We ran DFT-r2SCAN on La3CBi (Cmmm) and found that its theoretical density is 7.36 g/cm³, its energy above the convex hull of competing phases is 22 meV per atom, its E_coh per atom is 4.98 eV per atom and its Fermi-level density of states is 0.70 per eV per atom.

When LiCaYMgS4 (P2/m) is calculated with r2SCAN+rVV10, the theoretical density is 2.98 g/cm³, the energy above the convex hull of competing phases is 17 meV per atom and the E_coh per atom is 4.88 eV per atom.

We ran DFT-r2SCAN on the (0 0 1) surface of Ta4PtZn2 (I4/mmm) and found that its E_surf is 2.1 J/m².

We ran derived from HSE06, and from the study of doping limits (r2SCAN, against HSE06's band edges) on Li2MgSiTe2Se2 (Pc) and found that its energy span from the hole-doping limit to the electron-doping limit is 0.73 eV.